First-principles data

Q: What does DD-RSH-CAM give for Ca on Hf's site in HfO2 [P42/nmc]?
A: The transition level (0/2-) above Ev is 2.05 eV and the transition level (0/2-) below Ec is 5.27 eV.

Task: estimate the DFT-HSE06 result for substitutional Cr on the W site (Cr_W) in tungstenite (WS2) [P6_3/mmc, No. 194] (remark: less sure for a partly filled d or f shell; this method missed its lab check).
Answer: acceptor level (0/-) above Ev 0.90 eV and acceptor level (0/-) below Ec 0.69 eV

Task: estimate the r²SCAN with HSE06 band edges result for interstitial P in cubic BAs [F-43m] (remark: a lower state may be missing; a charge may not be stable).
Answer: donor level (+/0) above Ev 0.63 eV and donor level (+/0) below Ec 1.20 eV

Q: What does DFT-HSE06 give for interstitial Mn in diamond cubic Si [Fd-3m] (remark: a lower state may be missing; less sure for a partly filled d or f shell; this method missed its lab check)?
A: The double donor level (2+/+) above Ev is 0.40 eV, the double donor level (2+/+) below Ec is 0.75 eV, the donor level (+/0) above Ev is 0.96 eV and the donor level (+/0) below Ec is 0.18 eV.
When Si (Fd-3m) is measured, the defect level above the valence band is 0.27 eV (for Mn, double donor, interstitial Mn; activation energy, capture cross-section is temperature-dependent, DLTS), the defect level above the valence band is 0.25 eV (for Mn, double donor (+/++), interstitial), the defect level above the valence band is 0.75 eV (for Mn, donor (0/+), interstitial) and the defect level below the conduction band is 0.43 eV (for Mn, donor, interstitial).